ThSCl2 (Pnma)
functional: r²SCAN+D4
magnetic moment: 0.00 μB/atom

PrGa2 (P6/mmm)
functional: r2SCAN
remark: 4f moments left out
magnetic moment: 0.00 μB/atom

Sr7Fe2O10 (R-3m)
functional: r²SCAN+U
magnetic moment: 0.00 μB/atom

Mg2CoMnO4 (Cmmm)
functional: r²SCAN+U
magnetic moment: 0.00 μB/atom

potassium aurate (KAuO2) (Immm)
functional: r²SCAN+rVV10
magnetic moment: 0.00 μB/atom

CoCl2 (P42/nmc)
functional: r²SCAN+rVV10
magnetic moment: 0.00 μB/atom

CaCr2Se4 (Fd-3m)
functional: r2SCAN
magnetic moment: 0.86 μB/atom

Cs3MgH5 (I4/mcm)
functional: PBE
magnetic moment: 0.00 μB/atom

boron arsenate (BAsO4) (C2221)
functional: r2SCAN
magnetic moment: 0.00 μB/atom

YNiAl2Si (Cmmm)
functional: r2SCAN
magnetic moment: 0.00 μB/atom

BaCuF2 (Fm-3m)
functional: PBE
magnetic moment: 0.00 μB/atom

Fe4ZrN5 (I-4m2)
functional: r2SCAN
magnetic moment: 0.00 μB/atom